Computed values

the Ti-Cu-Ag compound Ti$_4$Cu$_5$Ag (space group Cmmm) was studied in hybrid DFT (HSE06) (remark: doubtful: the cell and its end members may not have kept one structure), where its excess enthalpy over a mechanical mixture of I4/mmm Ti$_2$Cu$_3$ and I4/mmm Ti$_2$Ag$_3$ equals 35.16 meV/atom.